Calculated properties

## indium tantalum oxide InTaO$_4$ (C2/m)
r2SCAN+D3(BJ) results
theoretical minimum direct band gap: 4.630 eV

## CuSnBi (F-43m), at 3 GPa
CHGNet 0.3.0 (machine-learned potential) results
cell volume per atom: 23.3 Å³ per atom

## hafnium zirconium nitride HfZr$_5$N$_6$ (P4/mmm)
r2SCAN results
cell volume per atom: 12.0 Å³ per atom

## Zr$_2$Ti$_3$Ir intermetallic (R$\bar{3}$m)
MS-PBEl results
formation energy per atom: -0.47 eV atom⁻¹